DFT results

Compound, Space group, System, Theory, Remark, Result
Zn6S5Te(100), No. 5, 5.8 Å thick film, DFT-r2SCAN, -, ionization energy 5.79 eV
Rb2LiIrH6(11-20), No. 164, 5.9 Å thick film, TASK, doubtful: the result may have an error that comes from the set-up or the analysis, theoretical Eg (direct) 3.487 eV
Hf3Ir3GaGe2(10-10), No. 189, 16.9 Å thick film, DFT-HSE06, -, theoretical band-gap energy 0.00 eV
MoSeTe, No. 58, -, HSEsol, -, theoretical band-gap energy 1.22 eV
Zr6NbC7, R-3m, "Mn substituting for Zr (site 1 of 3), 1 in 18", DFT-HSE06, doubtful: the cell isn't fully relaxed, density of electronic states g(E) within roughly 0.4 eV on either side of the Fermi level 0.155 states/eV per atom; spin polarization P close to the Fermi level 0.46 %; total magnetic moment per cell 2.793 Bohr magnetons; maximum spin magnetic moment on a single atom 3.405 Bohr magnetons
Ir4SbAs3S4, No. 146, -, DFT-HSE06, -, ΔE_mix vs. P213 IrSbS and P213 IrAsS 27.29 meV/atom
TaIrZn2, I-4m2, -, DFT-r2SCAN, -, unit-cell parameter a 4.231 angstrom; unit-cell parameter c 6.598 angstrom
BaSr2Au6, -, "(10-10) surface slab, film thickness ca. 7 Å, Miller–Bravais indices {11-20} in the hexagonal parent, Ag substitution at the outermost Au positions", DFT-PBEsol, -, E_vac − EF 3.53 eV
delafossite LaCuO2, R-3m, "Ta substituting for La, 1 in 8", DFT-r2SCAN, -, unit-cell parameter a 3.800 angstrom; unit-cell parameter c 16.61 angstrom; average distance from the impurity site to the 6 nearest atoms 2.059 angstrom; relative change in volume per atom -4.342 %
Ti3W2Zn, -, "(110) surface slab, ~9 Å thick, outermost Ti replaced by Hf", BEEF-vdW, -, density of electronic states g(E) within roughly 0.2 eV on either side of the Fermi level 1.046 states/eV per atom
Ba2Zn, I4/mmm, "(110) surface, 14.3 Å film", DFT (LDA), doubtful: it includes the strain energy of another functional's geometry, surface energy σ 0.67 J m-2
Ta5Nb4Pt(110), No. 123, 9.3 Å thick film, r2SCAN+SOC, -, E_vac − EF 4.65 eV
MnFeGe(010), No. 59, 9.4 Å thick film, DFT (LDA), -, density of electronic states g(E) within roughly 0.2 eV on either side of the Fermi level 0.977 states/eV per atom; spin polarization P close to the Fermi level -40.27 %; maximum spin magnetic moment on a single atom 3.378 Bohr magnetons
Y2V2O7, No. 227, -, DFT-r2SCAN, -, density of electronic states g(E) within roughly 0.4 eV on either side of the Fermi level 0.231 states/eV per atom; spin polarization P close to the Fermi level 99.96 %; maximum spin magnetic moment on a single atom 0.898 Bohr magnetons
MgCdZnO3, No. 12, "In-on-Cd substitution (In_Cd), doped with 12.5% indium", DFT-r2SCAN, -, unit-cell parameter a 13.87 angstrom; b lattice parameter 3.095 angstrom; unit-cell parameter c 6.251 angstrom; average distance from the impurity site to the 6 nearest atoms 2.199 angstrom; relative change in volume per atom 0.853 %
Zr4InGe, No. 124, -, DFT-r2SCAN, -, unit-cell parameter a 6.788 angstrom; unit-cell parameter c 5.592 angstrom